Crystal  Case  Method  Remark  Result
non-crystalline In-Ga oxide of metal composition In:Ga = 1:5  metal atom (of those within 4 Å) whose 1s level changes most at an O vacancy (charge +2)  LAK ΔSCF on r2SCAN geometries  not checked against measurements; a learned potential made the glass; some sites include a lasting rearrangement of the glass  Ga 2p binding energy shift scatter (1σ, 32 sites where the selected atom is Ga) 0.47 eV
non-crystalline In–Ga–Zn oxide with [In]:[Ga]:[Zn] = 1:4:1  metal with a share of the trapped electrons at interstitial H (charge -1; with two electrons trapped on metals)  r2SCAN ΔSCF  not checked against measurements; a learned potential made the glass; some sites may ionize in a larger cell; most sites include a lasting rearrangement of the glass; most sites are probably less stable than at charge +1  Ga 2p binding energy shift scatter (1σ, 17 sites where the selected atom is Ga) 0.32 eV
non-crystalline In–Ga–Zn oxide with [In]:[Ga]:[Zn] = 3:1:1  nearest metal to an H on metal at an O vacancy holding one H (charge +1)  HSE06 ΔSCF on r2SCAN geometries  not checked against measurements; a learned potential made the glass; some sites include a lasting rearrangement of the glass  Ga 2p binding energy shift scatter (1σ, 8 sites where the selected atom is Ga) 0.35 eV; In 3d binding energy shift scatter (1σ, 10 sites where the selected atom is In) 0.20 eV
non-crystalline In–Ga–Zn oxide with [In]:[Ga]:[Zn] = 2:3:1  metal with a share of the trapped electrons at interstitial H (charge -1; with two electrons trapped on metals)  r2SCAN ΔSCF  not checked against measurements; a learned potential made the glass; some sites may ionize in a larger cell; some sites aren't minima in HSE06; most sites include a lasting rearrangement of the glass; most sites are probably less stable than at charge +1  Ga 2p binding energy shift scatter (1σ, 20 sites where the selected atom is Ga) 0.26 eV
non-crystalline In–Ga–Zn oxide with [In]:[Ga]:[Zn] = 1:1:4  metal atom (of those within 4 Å) whose 1s level changes most at interstitial H (charge +1)  HSE06 ΔSCF on r2SCAN geometries  not checked against measurements; a learned potential made the glass; some sites include a lasting rearrangement of the glass  Ga 2p binding energy shift scatter (1σ, 4 sites where the selected atom is Ga) 0.23 eV; Zn 2p binding energy shift scatter (1σ, 14 sites where the selected atom is Zn) 0.40 eV
non-crystalline In–Ga–Zn oxide with [In]:[Ga]:[Zn] = 2:1:3  metal with a share of the trapped electrons at an O vacancy holding one H (charge -1; with two electrons trapped on metals)  LAK ΔSCF on r2SCAN geometries  not checked against measurements; a learned potential made the glass; most sites may ionize in a larger cell; some sites include a lasting rearrangement of the glass; most sites are probably less stable than at charge +1  Ga 2p binding energy shift scatter (1σ, 6 sites where the selected atom is Ga) 0.27 eV